Computed values

compound; system; method; remark; ¹⁷O quadrupolar coupling constant C_Q [MHz]; electric-field-gradient (EFG) asymmetry η
low-density amorphous structure of InGaZnO4 at 5.24 grams per cubic centimetre; "O atom (bonded to 1 In, 1 Ga and 1 Zn; 2.42 Å from the defect) at an O vacancy (charge +2; the missing O was bonded to 1 In, 1 Ga and 1 Zn; nearest metals In at 2.3 Å, Zn at 2.4 Å, Ga at 2.8 Å, In at 3.1 Å and Ga at 3.4 Å)"; r2SCAN; "such values missed their lab check; a learned potential made the glass"; 5.20; 0.43